DFT results

compound	space group	theory	result
La3Ni2Rh2Ge4	Immm	r2SCAN meta-GGA	mean Bader charge (La) 1.56 e; mean Bader charge (Ni) -0.32 e; mean Bader charge (Rh) -1.02 e; mean Bader charge (Ge) -0.50 e
AgHfGeO5	C2/c	HSE06 hybrid DFT	calculated band gap 2.12 eV
Cs3LiV2Cl9	C2/m	r2SCAN+U+rVV10	net magnetic moment 0.00 μB/atom
Hf2Ti4Ga3N3	C2/c	r2SCAN meta-GGA	states at Fermi level with spin-orbit coupling 0.37 per eV per atom
Ba2H3F	Pmc21	r2SCAN meta-GGA	calculated band gap 4.04 eV
NaCl-type rubidium hydride	-	r2SCAN+rVV10 shifted to the HSE06 gap	onset of direct absorption at 10 per μm 4.10 eV; direct absorption at 589 nm 0.00 per μm; efficiency of an ideal solar cell 0.5 μm thick by direct absorption 0.1 %
TaIr5Al4	P4/mmm	r2SCAN meta-GGA	interband ε2 (0.5 eV) 33; interband ε2 (0.75 eV) 16; interband ε2 (1 eV) 11; interband ε2 (1.25 eV) 12; interband ε2 (1.5 eV) 17; interband ε2 (2 eV) 18
MnIn2Se2S2	C2	r2SCAN+rVV10	bulk over shear modulus 2.11; longitudinal sound speed 3.52 km/s; transverse sound speed 1.90 km/s; mean sound speed 2.12 km/s; Debye temperature 213 K; minimum lattice thermal conductivity 0.46 W/(m K)
Pt2NbAl	P4/mmm	r2SCAN meta-GGA	states at Fermi level with spin-orbit coupling 0.61 per eV per atom; cohesive energy with spin-orbit coupling 5.92 eV/atom
Rb2Pb(SeO3)2	R-3m	r2SCAN meta-GGA	field gradient Vzz (Rb) 1.14 ×10²¹ V/m²; field gradient's asymmetry (Rb) 0.00; quadrupole coupling size (Rb) 3.69 MHz; highest NQR line (Rb) 1.85 MHz; field gradient Vzz (Pb) -3.93 ×10²¹ V/m²; field gradient's asymmetry (Pb) 0.00
Hg4Br	C2/m	r2SCAN+rVV10	plasma frequency 4.08 eV; rms Fermi velocity 8.68 ×10⁵ m/s; resistivity times mean free path 27.6 ×10⁻¹⁶ Ω m²; lowest plasma frequency 2.76 eV; highest plasma frequency 5.63 eV; resistivity times mean free path along best axis 15.3 ×10⁻¹⁶ Ω m²
Mg2TaNb3N6	C2/m	r2SCAN meta-GGA	permittivity at 633 nm (ε1) -1.0; permittivity at 633 nm (ε2) 18
Zn3In2O6	R3m	r2SCAN meta-GGA	mean Bader charge (Zn) 1.29 e; mean Bader charge (In) 1.94 e; mean Bader charge (O) -1.29 e
Ca8Mg2Zn	C2/m	r2SCAN meta-GGA	elastic constant (C46) 2.1 GPa
Rb2LiNpS4	P2/m	r2SCAN+rVV10	electron density of states mass 8.1 m_e; effective density of conduction states at 300 K 5.8e+20 per cm³; distance to the next conduction band of its spin 0.01 eV; hole mass 3.1 m_e; hole density of states mass 5.8 m_e; effective density of valence states at 300 K 3.5e+20 per cm³
Ba2Pd5Pt5	Pmmm	r2SCAN meta-GGA	formation energy -0.51 eV/atom
La6PdAg2	Amm2	r2SCAN meta-GGA	field gradient Vzz (Pd) 11.7 ×10²¹ V/m²; field gradient's asymmetry (Pd) 0.22; quadrupole coupling size (Pd) 187 MHz; highest NQR line (Pd) 55.7 MHz; field gradient Vzz (Ag) -5.41 ×10²¹ V/m²; field gradient's asymmetry (Ag) 0.97
Ca4AuInPb2	R-3m	HSE06 hybrid DFT	calculated band gap with spin-orbit coupling 0.00 eV
MoCoNi14	Amm2	r2SCAN meta-GGA	formation energy 0.06 eV/atom
inverse perovskite Sr3GeO	Pnma	r2SCAN+rVV10	mean Bader basin volume (Sr) 20.2 Å³; mean Bader basin volume (Ge) 50.1 Å³; mean Bader basin volume (O) 16.4 Å³
KPmO2	R-3m	r2SCAN meta-GGA	formation energy -2.87 eV/atom
LaScCu2	P4/mmm	r2SCAN meta-GGA	quadrupole coupling size (Sc) 13.4 MHz; highest NQR line (Sc) 2.88 MHz; field gradient Vzz (Cu) -2.56 ×10²¹ V/m²; field gradient's asymmetry (Cu) 0.00; quadrupole coupling size (Cu) 13.6 MHz; highest NQR line (Cu) 6.80 MHz
La16Co5Ir3	Cm	r2SCAN meta-GGA	mean Bader charge (La) 0.89 e; mean Bader charge (Co) -1.64 e; mean Bader charge (Ir) -2.02 e
ErRu2Ge2	I4/mmm	r2SCAN meta-GGA	mean Bader basin volume (Er) 16.0 Å³; mean Bader basin volume (Ru) 18.9 Å³; mean Bader basin volume (Ge) 16.6 Å³